{"compound": "YbZn2(PO4)2", "space_group": "P-1", "method": "r²SCAN", "mean atomic volume [Å3/atom]": 13}